* orthorhombic ordered SrTe2.5Se0.5 (Cmm2, orthorhombic): mTASK strong-absorption onset (α = 10 μm⁻¹) 2.222 eV, R(589 nm) 31.79 %, n(589 nm) 3.542, extinction coefficient κ (λ = 589 nm) 0.379, n(193 nm) 1.900, extinction coefficient κ (λ = 193 nm) 1.540